First-principles data

| formula | space group | system | theory | remark | E_vac − E_CBM [eV] |
|---|---|---|---|---|---|
| PtSnTiS6 | Cm | free-standing 2D crystal, 2 layers | hybrid DFT (HSE06) | doubtful | 4.98 |